Li on Al's site next to Sc on Al's site in wurtzite AlN (P63mc) (charge 0, spin 1, about Cs symmetry, nucleus: Sc with 5 N at 2.02 to 2.88 Å, part of the defect, 4.42 Å from the atom with the most spin) was studied in HSE06 hybrid DFT, where its site spin magnetisation (Voronoi-cell integration) equals 0.007 electrons, its site-projected net spin of p character (PAW sphere) equals 0.003 electrons and its d-projected spin magnetization within the atom's PAW sphere equals 0.007 electrons. Within r²SCAN with semicore states, an In atom (bonded to 6 O at 2.07 to 2.35 Å) (the higher in coupling of 2 such) in amorphous In-Ga-Zn oxide (In:Ga:Zn = 3:1:1) (defect-free, quenched sample 7) (remark: such values missed their lab check, which had only other elements; a learned potential made the glass; the sign means little, as η is near 1) is found to have a ¹¹⁵In nuclear quadrupole coupling constant (C_Q) of 225 MHz.